crystal	symmetry	system	theory	remark	result
La11Ni4In9	Cmmm, orthorhombic	under +3.38% shear between [001] and [010]	AM05	-	density of states within about 0.4 eV of the Fermi level 0.736 states/eV per atom
ZrTi3Mo4Si8	C2, monoclinic	uniaxial strain ε = -2.25% along [100]	PBE	-	density of states within about 0.4 eV of the Fermi level 0.607 states/eV per atom
Co4NiSi10	R-3m, rhombohedral	(0001)-plane biaxial strain: +2%	PBEsol	-	density of states within about 0.4 eV of the Fermi level 0.296 states/eV per atom; energy relative to the unstrained cell 10.86 meV/atom; mean in-plane stress, positive in tension 6.872 GPa
LiScZn2O4	Pmmm, orthorhombic	constrained to the LiScMn2O4 lattice	PBE	-	density of states within about 0.4 eV of the Fermi level 0.073 states/eV per atom
CoNi3Si8	R-3m, rhombohedral	-	BLYP	-	density of states within about 0.4 eV of the Fermi level 0.228 states/eV per atom
NbMoS3Se	P3m1	at 6 GPa	r2SCAN	doubtful	density of states within about 0.4 eV of the Fermi level 0.343 states/eV per atom
MgFeO2	Pmmm, orthorhombic	-	PBE	doubtful	density of states within about 0.4 eV of the Fermi level 0.646 states/eV per atom
rutile VO2	P42/mnm, tetragonal	ISPIN = 1	WC	-	density of states within about 0.4 eV of the Fermi level 0.759 states/eV per atom; energy relative to the ferromagnetic start 76.22 meV per V atom
CoPtSi2	Pm	at 3 GPa	PBEsol	-	density of states within about 0.4 eV of the Fermi level 0.250 states/eV per atom
Hf2Ti5IrSi8	Pm, monoclinic	(010)-plane biaxial strain: +2.4%	PBE	-	density of states within about 0.4 eV of the Fermi level 0.508 states/eV per atom
W6ZnSiSe6	P-6, hexagonal	-	GFN1-xTB (tight binding)	-	density of states within about 0.4 eV of the Fermi level 0.103 states/eV per atom
HfZr2TiN4	C2	-	r2SCAN	-	density of states within about 0.4 eV of the Fermi level 0.305 states/eV per atom